HSE gives α-boron a calculated direct gap Eg,dir of 2.433 eV. Experimentally, B (amorphous) has a smallest direct gap of 2.08 eV (298 K, onset of direct absorption, tentative assignment, 0.37 um film, optical absorption).
optB88-vdW predicts that ordered ZnS0.5Se0.5 (P-4m2, no. 115) has a calculated direct gap Eg,dir of 1.358 eV.
GGA-PBEsol gives GeSi2 (Imma, no. 74) (uniaxial strain ∥ [010]: +1%, transverse dimensions constant) a calculated direct gap Eg,dir of 0.816 eV.
HSE gives Al2InN3 (P3m1, no. 156) (uniaxial strain ∥ [0001]: +3%, transverse dimensions constant) a calculated direct gap Eg,dir of 2.006 eV.
HSE gives SnPtS (Pca21, no. 29) a calculated direct gap Eg,dir of 1.226 eV and a mh* (harmonic average over directions) of 0.492 mₑ.
Hartree-Fock gives Sn2BaTe3 (P-3m1, no. 164) (using the SrSn2Te3 cell parameters) a calculated direct gap Eg,dir of 4.826 eV.
HSE gives Sn3NO4F3 (R3) (at 10 GPa) (remark: doubtful: two programs disagree under PBEsol) a calculated direct gap Eg,dir of 2.130 eV.
vdW-DF3-opt1 gives MgKPCl6 (P312, no. 149) (+1.2% isotropic strain within the (10-10) plane) a calculated direct gap Eg,dir of 3.135 eV.
r2SCAN+SOC gives Al2AsBi (I-42d, no. 122) a calculated direct gap Eg,dir of 0.845 eV.
HSE predicts that AlSiTe (R-3m, no. 166) has a calculated direct gap Eg,dir of 1.890 eV.
r2SCAN+SOC gives GaAlIn4P2As4 (Cm, no. 8) (-0.75% isotropic strain within the (001) plane) a calculated direct gap Eg,dir of 0.604 eV.
HSE predicts that calcium titanate (R-3, no. 148) has a calculated direct gap Eg,dir of 5.485 eV. When CaTiO3 (orthorhombic perovskite, Pnma) is measured, the smallest direct gap is 3.5 eV (Gamma-Gamma, approximate).
TPSS gives NaKPH (P3m1, no. 156) a calculated direct gap Eg,dir of 1.585 eV.
r²SCAN gives Ba3HfTiSnO9 (P3m1) a calculated direct gap Eg,dir of 3.471 eV.
HSE gives half-Heusler PtTiGe (F-43m, no. 216) (uniaxial strain ∥ [110]: +1.5%, transverse dimensions constant) a calculated direct gap Eg,dir of 2.458 eV.
HSE12s predicts that ordered Ba1.5Sr0.5ZnAsSb (Pm, no. 6) has a calculated direct gap Eg,dir of 0.990 eV.
HSE predicts that Pd2SrRaO6 (P3m1, no. 156) has a calculated direct gap Eg,dir of 3.588 eV.
HSE12s predicts that SnCdCu2S2Te2 (Fmm2, no. 42) (pressurized to 0.5 GPa) has a calculated direct gap Eg,dir of 0.642 eV.
HSE12s+SOC predicts that ordered Pb2ZnS1.5Se1.5 (C2/m, no. 12) (using the Pb4Sn2S3Se3 cell parameters) has a calculated direct gap Eg,dir of 0.883 eV.
HISS predicts that ordered FrCs1.5Rb0.5H3 (Cm, no. 8) has a calculated direct gap Eg,dir of 3.460 eV.
GW (G₀W₀@r2SCAN) gives α-tin selenide (uniaxial [100] strain of -1.6%) a calculated direct gap Eg,dir of 1.349 eV. Experiment gives unstrained SnSe (orthorhombic, Pnma) a smallest direct gap of 1.2 eV (300 K).
HSE gives PdCs2H4 (P42/mnm, no. 136) a calculated direct gap Eg,dir of 4.199 eV.
HSE gives K2TlAsBr6 (R3) (on the lattice of K2TlAsCl6) a calculated direct gap Eg,dir of 1.652 eV.
GW (G₀W₀@HSE06) predicts that CsSbTe2 (R3m) has a calculated direct gap Eg,dir of 1.885 eV.